Calculated properties

Q: What does r2SCAN+rVV10 give for a single layer of Ga$_2$S$_3$ adopting an α-In$_2$Se$_3$-type lattice (at -2% biaxial strain, uniform polarization reversal at fixed lattice, starting with the fourfold metal below and sixfold above, s is the path length over all atoms) (remark: not checked against measurements)?
A: The electrostatic potential step at s = 1.92 Å (vacuum above minus below) is 0.00 V.